formula & theory & remark & adatom adsorption energy, E_ads = E(slab+atom) − E(slab) − E(atom) [eV] \\
\hline
a single Pt adatom on Ru(0001) & r2SCAN+rVV10 & this method missed its lab check on metal adatoms & -5.581 \\
single Ru adatom on clean InAs(110) & rev-vdW-DF2 & the same calculation in r2SCAN+rVV10 missed its lab check on metal adatoms; the adatom is metastable, as it's lower once it enters or rearranges the surface; functionals disagree on its spin & -3.478 \\